Computed values

Compound	Space group	Case	Functional	Ionization potential [eV]
Cr$_{6}$Ni$_{6}$BaGeO$_{18}$	#148	(3$\bar{1}$$\bar{2}$1) facet	DFT-r2SCAN	4.80